At the rev-vdW-DF2 level, SiH3OC(CH3)(CHC(CH3)(O)) adsorbed on Si-terminated PtSi(011) (axes b < a < c) (remark: a lower, chelated state may have been missed) shows a shortest bond from adsorbate O to surface Si of 1.67 Å, a shortest bond from adsorbate C to surface Si of 1.98 Å, a longest C-C bond length within the adsorbate of 1.53 Å, a longest C-O bond length within the adsorbate of 1.44 Å, a O-Si bond length within the adsorbate of 1.66 Å and a longest Si-H bond length within the adsorbate of 1.50 Å.
According to r2SCAN+rVV10, H2O on unpassivated NiSi(010) in Pnma notation (short axis = b) (adsorbed as the whole molecule, 0.89 per square nanometre) (remark: the thin slab distorts; the surface is metastable, as it has a lower form) has a shortest bond from adsorbate O to surface Si of 1.90 Å and a largest change in O-H bond length on adsorption of 0.050 Å.
According to rev-vdW-DF2, CF3COOH on clean CoSi2(111) with a Si-Co-Si trilayer termination (adsorbed as the whole molecule, 0.91 per square nanometre) (remark: distant slab atoms move, so it may depend on the cell's size; at best metastable, as a reacted form is lower in r2SCAN+rVV10) has a shortest bond from adsorbate O to surface Si of 1.75 Å.